According to DFT (r2SCAN), interstitial Ge at the 90° Shockley partial in cubic elemental silicon (No. 227) (Burgers vector 1/6⟨112⟩, line along ⟨110⟩, glide plane (111), core structure: glide set, with the double-period reconstruction, one defect per 15.4 Å of line) (remark: this method missed its lab check; the core shifts or is rebuilt, so it depends on the defects' spacing) has a defect–dislocation interaction energy at EF = Eg/2 above the VBM, attraction counted as positive, charge 0 at the core and +2 in bulk of 2.12 eV, a dislocation binding energy of the defect with charge +1, positive if attractive of 2.09 eV, a dislocation binding energy of the defect with charge 0, positive if attractive of 2.18 eV and a dislocation binding energy of the defect with charge -1, positive if attractive of 2.48 eV. According to DFT (r2SCAN), V on Si's site at the C core of the basal 90° Shockley partial in SiC (P63mc) (4H polytype, Burgers vector 1/3⟨1-100⟩, line along ⟨11-20⟩, glide plane (0001), core structure: glide set, with the single-period reconstruction, one defect per 12.3 Å of line) (remark: this method missed its lab check in Si) has a dislocation binding energy of the defect with charge 0, positive if attractive of 1.23 eV, a dislocation binding energy of the defect with charge +1, positive if attractive of 1.15 eV and a dislocation binding energy of the defect with charge -1, positive if attractive of 1.14 eV. According to DFT (r2SCAN), Ti on Ga's site at the As core of the 30° Shockley partial in cubic gallium monoarsenide (No. 216) (Burgers vector 1/6⟨112⟩, line along ⟨110⟩, glide plane (111), core structure: glide set, with its core atoms paired along the line, one defect per 16.0 Å of line) (remark: this method missed its lab check in Si) has a dislocation binding energy of the defect with charge 0, positive if attractive of 0.47 eV.